crystal, symmetry, system, theory, hole mass (harmonic mean over directions) [m_e], energy relative to the unstrained cell [meV/atom], "uniaxial stress, positive in tension [GPa]"
In4AlP5, #160, "ε_[0001] = -2%, uniaxial", DFT (PBEsol), 0.186, 3.514, -2.276